compound, space group, system, method, remark, result
C3Si2Ta, P3m1, under biaxial strain of -1.6% in the (0001) plane, rSCAN, -, electronic DOS in a window of about ±0.4 eV centered on the Fermi energy 0.198 states/eV per atom
S8Ta3W, Cmmm, -, GGA-PBEsol, -, electronic DOS in a window of about ±0.4 eV centered on the Fermi energy 0.513 states/eV per atom
Zr2Nb4C3N3, P3m1, +1.2% biaxial strain in the (10-10) plane, GGA-PBEsol, -, electronic DOS in a window of about ±0.4 eV centered on the Fermi energy 0.311 states/eV per atom
B5N6Sb, R32, -, LDA, doubtful, electronic DOS in a window of about ±0.4 eV centered on the Fermi energy 0.351 states/eV per atom
N12Ta5W5, P321, [11-20]–[1-100] shear strain: +4.5%, r²SCAN, -, electronic DOS in a window of about ±0.4 eV centered on the Fermi energy 0.304 states/eV per atom
S4Se4Sn2WZr, C2/m, under biaxial strain of +1.5% in the (100) plane, LDA, "doubtful: the average over energy may be far from the value at the Fermi level itself, and can even change the other way", electronic DOS in a window of about ±0.4 eV centered on the Fermi energy 0.435 states/eV per atom
ordered Hf0.5Zr0.5Si2, Pmma, -, LAK, -, electronic DOS in a window of about ±0.4 eV centered on the Fermi energy 0.221 states/eV per atom
B4ReTh, Cmmm, "under biaxial strain of +2% in the (001) plane, other dimensions fixed", r²SCAN, -, electronic DOS in a window of about ±0.4 eV centered on the Fermi energy 0.243 states/eV per atom; total energy per atom referenced to zero strain 16.06 meV atom⁻¹; mean in-plane stress σ∥ (positive = tensile) 10.98 GPa
FeB-type HfSi, -, -, GGA-PBE, -, electronic DOS in a window of about ±0.4 eV centered on the Fermi energy 0.270 states/eV per atom
Au4In7Sb, Amm2, -, GGA-PBEsol, doubtful, electronic DOS in a window of about ±0.4 eV centered on the Fermi energy 0.324 states/eV per atom
ordered ThPSe0.5S0.5, P21/m, 4 GPa, optB86b-vdW, -, electronic DOS in a window of about ±0.4 eV centered on the Fermi energy 0.273 states/eV per atom
C3Ta2W, C2/m, 5 GPa, r²SCAN, -, electronic DOS in a window of about ±0.4 eV centered on the Fermi energy 0.346 states/eV per atom